Computed values

SrMoO4(001) [I41/a] on NaCl(100) [Fm-3m] | r2SCAN+rVV10 with HSE06 band edges | band offset VBM(SrMoO4) − VBM(NaCl) 0.0179 eV | band offset CBM(SrMoO4) − CBM(NaCl) -1.49 eV
BaGeF6(11-20) [R-3m] on MoTe2(0001) [P63/mmc] | r2SCAN+rVV10 with HSE06 band edges | band offset VBM(BaGeF6) − VBM(MoTe2) -5.43 eV | band offset CBM(BaGeF6) − CBM(MoTe2) 1.92 eV
Ba3As2O8(0001) [R-3m] on Cu2O(111) [Pn-3m] | r2SCAN+rVV10 with HSE06 band edges | band offset VBM(Ba3As2O8) − VBM(Cu2O) -2.69 eV | band offset CBM(Ba3As2O8) − CBM(Cu2O) 1.62 eV
YPO4(110) [I41/amd] on CoCr2O4(111) [Fd-3m] | r2SCAN+rVV10 with HSE06 band edges | band offset VBM(YPO4) − VBM(CoCr2O4) -2.32 eV | band offset CBM(YPO4) − CBM(CoCr2O4) 1.70 eV